First-principles data

Q: What does r2SCAN meta-GGA give for N segregated at the Σ5 (210)[001] symmetric tilt grain boundary in fcc Cu (solute concentration at the boundary of 1 atom/0.86 nm²) (remark: not checked against measurements)?
A: The free-surface segregation energy from an interstitial site in bulk Cu (negative if bound) (solute left where the cleavage finds it) is -1.16 eV.